Simulation summary

Within PBE+U, Na2CaCo2F8 (space group No. 166) is found to have a lattice parameter a of 6.092 Å and a lattice constant c of 18.41 Å.